## orthorhombic titanium disilicide (No. 70), freestanding 0.41 nm thick membrane with (010) surface orientation, made, with a the shortest axis and c the longest, 6 atomic layers, both faces Si-terminated and cut 0.72 Å above the next Ti layer
DFT (r2SCAN) results
remark: not checked against measurements; partly reconstructed from the ideal cut
energy ΔE above the bulk crystalline phase (T = 0 K): 0.727 eV/atom
energy relative to bulk, normalised to the nominal surface area (T = 0 K): 1.71 J/m2